Relaxed structures from a DFT study of these cases:
- a 2-atom Zn cluster on Ti(0001)
- a single Zn adatom on Ti(0001)
- a 3-atom Zn cluster on Ti(0001)
- a 4-atom Zn cluster on Ti(0001)
- a 5-atom Zn cluster on Ti(0001)
- a 6-atom Zn cluster on Ti(0001)

They can include metastable forms and reference structures, such as a clean host or a free molecule. Learned potentials proposed many of the starting structures, and made any amorphous part.

A slab (Ti64Zn6, net moment 11.4 μB), relaxed in RPBE with the first 32 atoms held:
70
Lattice="11.8676 0 0 5.9338 10.2777 0 0 0 25.7376" pbc="T T F"
Ti 0 0 2.027
Ti 2.967 0 2.027
Ti 5.934 0 2.027
Ti 8.9 0 2.027
Ti 1.483 2.569 2.027
Ti 4.451 2.569 2.027
Ti 7.418 2.569 2.027
Ti 10.384 2.569 2.027
Ti 2.967 5.139 2.027
Ti 5.934 5.139 2.027
Ti 8.9 5.139 2.027
Ti 11.867 5.139 2.027
Ti 4.451 7.708 2.027
Ti 7.418 7.708 2.027
Ti 10.384 7.708 2.027
Ti 13.351 7.708 2.027
Ti 2.967 1.713 4.37
Ti 5.934 1.713 4.37
Ti 8.9 1.713 4.37
Ti 11.867 1.713 4.37
Ti 4.451 4.282 4.37
Ti 7.418 4.282 4.37
Ti 10.384 4.282 4.37
Ti 13.351 4.282 4.37
Ti 5.934 6.852 4.37
Ti 8.9 6.852 4.37
Ti 11.867 6.852 4.37
Ti 14.835 6.852 4.37
Ti 7.418 9.421 4.37
Ti 10.384 9.421 4.37
Ti 13.351 9.421 4.37
Ti 16.318 9.421 4.37
Ti 3.053 0.021 6.746
Ti 7.356 2.634 6.746
Ti 2.942 5.054 6.745
Ti 6.035 0.075 6.844
Ti 11.806 0.06 6.778
Ti 1.498 2.444 6.844
Ti 4.451 2.57 6.819
Ti 10.491 2.61 6.832
Ti 8.934 5.131 6.834
Ti 5.819 5.189 6.845
Ti 11.859 5.171 6.834
Ti 7.399 7.597 6.832
Ti 4.533 7.733 6.779
Ti 10.361 7.684 6.834
Ti 13.263 7.78 6.832
Ti 14.814 10.194 6.779
Ti 8.872 1.748 8.862
Ti 14.82 6.809 8.861
Ti 7.462 9.432 8.862
Ti 13.293 4.216 8.969
Ti 7.39 4.367 8.97
Ti 10.473 9.404 8.969
Ti 3.005 1.667 9.086
Ti 5.956 1.769 9.084
Ti 4.392 4.273 9.083
Ti 10.336 4.27 9.118
Ti 11.904 6.816 9.119
Ti 8.915 6.901 9.116
Ti 16.319 9.422 9.053
Ti 11.832 1.651 9.172
Ti 5.898 6.915 9.173
Ti 13.424 9.422 9.17
Zn 7.831 2.651 11.073
Zn 14.556 5.457 11.072
Zn 8.767 9.873 11.073
Zn 9.559 0.538 11.156
Zn 15.524 8.009 11.155
Zn 6.071 9.439 11.156

A slab (Ti64Zn6, net moment 9.4 μB), relaxed in r2SCAN+rVV10 with the first 32 atoms held:
70
Lattice="11.712 0 0 5.856 10.1429 0 0 0 25.4" pbc="T T F"
Ti 0 0 2
Ti 2.928 0 2
Ti 5.856 0 2
Ti 8.784 0 2
Ti 1.464 2.535 2
Ti 4.392 2.535 2
Ti 7.32 2.535 2
Ti 10.248 2.535 2
Ti 2.928 5.072 2
Ti 5.856 5.072 2
Ti 8.784 5.072 2
Ti 11.712 5.072 2
Ti 4.392 7.607 2
Ti 7.32 7.607 2
Ti 10.248 7.607 2
Ti 13.176 7.607 2
Ti 2.928 1.691 4.313
Ti 5.856 1.691 4.313
Ti 8.784 1.691 4.313
Ti 11.712 1.691 4.313
Ti 4.392 4.226 4.313
Ti 7.32 4.226 4.313
Ti 10.248 4.226 4.313
Ti 13.176 4.226 4.313
Ti 5.856 6.762 4.313
Ti 8.784 6.762 4.313
Ti 11.712 6.762 4.313
Ti 14.64 6.762 4.313
Ti 7.32 9.297 4.313
Ti 10.248 9.297 4.313
Ti 13.176 9.297 4.313
Ti 16.104 9.297 4.313
Ti 7.353 7.593 6.645
Ti 8.777 0.02 6.73
Ti 11.703 0.001 6.696
Ti 16.094 7.616 6.698
Ti 2.985 0.033 6.755
Ti 5.846 0.003 6.789
Ti 1.476 2.501 6.779
Ti 10.263 2.531 6.767
Ti 4.35 2.565 6.823
Ti 7.318 2.55 6.791
Ti 5.862 5.014 6.755
Ti 8.767 5.044 6.803
Ti 2.968 5.081 6.782
Ti 11.688 5.087 6.813
Ti 10.269 7.645 6.802
Ti 13.195 7.596 6.765
Ti 5.88 6.757 8.82
Ti 7.342 9.287 8.82
Ti 8.762 6.78 8.937
Ti 16.083 9.314 8.893
Ti 11.709 1.638 8.976
Ti 5.83 1.71 8.966
Ti 8.8 1.671 8.973
Ti 10.245 4.183 9.029
Ti 13.201 4.215 8.965
Ti 11.75 6.791 9.025
Ti 14.686 6.795 8.982
Ti 13.207 9.298 8.963
Ti 2.875 1.651 9.065
Ti 4.406 4.3 9.067
Ti 7.3 4.26 9.064
Ti 10.212 9.306 9.065
Zn 7.168 7.701 10.993
Zn 1.144 0.248 11.131
Zn 10.285 0.752 11.096
Zn 4.755 6.507 11.133
Zn 14.745 8.485 11.095
Zn 5.311 8.776 12.205

A slab (Ti64Zn6, net moment 9.5 μB), relaxed in RPBE with the first 32 atoms held:
70
Lattice="11.8676 0 0 5.9338 10.2777 0 0 0 25.7376" pbc="T T F"
Ti 0 0 2.027
Ti 2.967 0 2.027
Ti 5.934 0 2.027
Ti 8.9 0 2.027
Ti 1.483 2.569 2.027
Ti 4.451 2.569 2.027
Ti 7.418 2.569 2.027
Ti 10.384 2.569 2.027
Ti 2.967 5.139 2.027
Ti 5.934 5.139 2.027
Ti 8.9 5.139 2.027
Ti 11.867 5.139 2.027
Ti 4.451 7.708 2.027
Ti 7.418 7.708 2.027
Ti 10.384 7.708 2.027
Ti 13.351 7.708 2.027
Ti 2.967 1.713 4.37
Ti 5.934 1.713 4.37
Ti 8.9 1.713 4.37
Ti 11.867 1.713 4.37
Ti 4.451 4.282 4.37
Ti 7.418 4.282 4.37
Ti 10.384 4.282 4.37
Ti 13.351 4.282 4.37
Ti 5.934 6.852 4.37
Ti 8.9 6.852 4.37
Ti 11.867 6.852 4.37
Ti 14.835 6.852 4.37
Ti 7.418 9.421 4.37
Ti 10.384 9.421 4.37
Ti 13.351 9.421 4.37
Ti 16.318 9.421 4.37
Ti 7.453 7.7 6.717
Ti 3.016 0.036 6.804
Ti 5.912 0.013 6.828
Ti 8.892 0.017 6.776
Ti 11.849 0.007 6.781
Ti 1.498 2.538 6.829
Ti 7.408 2.596 6.824
Ti 10.404 2.586 6.802
Ti 5.935 5.09 6.802
Ti 3.007 5.158 6.83
Ti 13.353 7.694 6.803
Ti 16.301 7.739 6.779
Ti 4.406 2.603 6.87
Ti 8.882 5.119 6.864
Ti 11.836 5.163 6.863
Ti 10.403 7.751 6.861
Ti 5.964 6.844 8.924
Ti 7.452 9.413 8.929
Ti 5.924 1.73 9.021
Ti 8.918 1.719 9.002
Ti 11.856 1.685 9.048
Ti 13.372 4.28 9.031
Ti 8.881 6.875 9.016
Ti 13.365 9.415 8.998
Ti 16.267 9.46 9.014
Ti 2.924 1.681 9.109
Ti 10.398 4.246 9.081
Ti 7.391 4.306 9.106
Ti 4.464 4.351 9.108
Ti 11.911 6.871 9.077
Ti 14.86 6.892 9.052
Ti 10.358 9.447 9.109
Zn 10.359 0.868 11.244
Zn 7.275 7.799 11.164
Zn 14.819 8.606 11.245
Zn 1.185 0.331 11.289
Zn 4.768 6.537 11.288
Zn 5.334 8.923 12.437
